Simulation summary

crystal  symmetry  system  method  remark  result
GeO6Si2  C2  ε_biax = +3% in the (001) plane  PBEsol  -  strain energy 4.654 meV atom⁻¹; average in-plane normal stress (+ tensile, − compressive) 2.054 GPa
ReSe10Sn2Ti2  -  two-dimensional (2D) nanosheet  revPBE  -  density of states within about 0.2 eV of the Fermi energy 0.532 states/eV per atom; largest atomic spin magnetic moment 0.002 Bohr magnetons
Br2ClIIn2K2  P4mm  -  PBEsol  without LO-TO splitting  highest Γ-point phonon frequency 128 cm-1
Cd2HgS4Zn  P3m1  ε_biax = +1.6% in the (0001) plane  TPSS  -  direction-averaged hole mass mh (harmonic mean) 0.300 m0